DFT results

Q: What does r²SCAN+rVV10 give for the tetragonal Mo5Si3(100)/tetragonal ZrH2(112) interface, fit 3?
A: The ideal work of separation (W_sep) is 3.01 J/m^2, the smallest cross-interface atomic separation is 1.95 Å and the contact potential difference is 1.16 eV.